First-principles data

BEEF-vdW run on ordered CuAl0.5Ga0.5S2 in P222_1, 2/2 SL finished: calculated bandgap energy = 1.18 eV